Calculated properties

crystal  system  method  remark  result
WOF₄ on the Si-terminated tetragonal WSi₂(112) surface at an initial O coverage of 12.1 atoms/nm²  1.24 nm² surface supercell  rev-vdW-DF2  this method missed its lab check on clean surfaces; the surface itself rearranges; an adsorbed state may be short-lived; it may split as it lands; may include a further rebuilding of the surface  E_ads (negative if bound) -0.60 eV; adsorption energy difference from the bare surface (positive if weaker) -0.04 eV
Al(CH₃)₃ adsorbed on Mo(110) with a precoverage of 4.5 N(CH₃)₂ nm⁻²  1.12 nm² surface supercell  optB88-vdW//rev-vdW-DF2  the same calculation in rev-vdW-DF2 missed its lab check on clean surfaces  E_ads (negative if bound) -0.61 eV
Co(acac)2 adsorbed on Co/Si-terminated CoSi(100) precovered with 6.4 Cl per nm²  1.56 nm² cell, acac: acetylacetonate  optB88-vdW//rev-vdW-DF2  the same calculation in rev-vdW-DF2 missed its lab check on clean surfaces  E_ads (negative if bound) -1.66 eV
Al(C2H5)2(dmap) adsorbed on Al/Cu-terminated η2-CuAl(001) (axes b < c < a)  dmap: 1-dimethylamino-2-propoxide  optB88-vdW//rev-vdW-DF2  the same calculation in rev-vdW-DF2 missed its lab check  E_ads (negative if bound) -2.23 eV; formation energy E_f with respect to solid aluminum and gaseous CH₄, H₂O, NH₃ and H₂ 3.23 eV